Calculated properties

gas-phase dissociative electron attachment e⁻ + GeMe2Br2 → GeMe2Br⁻ + Br by CCSD(T)//ωB97X-D3(BJ) (remark: not checked against measurements) => 0 K thermochemical limit for the reaction 1.47 eV
the gas-phase dissociative electron attachment e⁻ + NbCl5(OH2) → NbCl4(OH2)⁻ + Cl by ωB97M-V//ωB97X-D3(BJ) (remark: not checked against measurements) => 0 K thermochemical limit for the reaction 0.19 eV
dissociative (e,2e) reaction of gas-phase SeHBr leading to neutral SeBr and the H⁺ ion by CCSD(T)//ωB97X-D3(BJ) (remark: not checked against measurements) => 0 K thermochemical limit for the reaction 16.59 eV
NH3⁺ + BH2 + 2e⁻ fragmentation channel of gas-phase BH2(NH3) under electron impact by B2GP-PLYP-D3(BJ)//ωB97X-D3(BJ) (remark: not checked against measurements) => 0 K thermochemical limit for the reaction 11.29 eV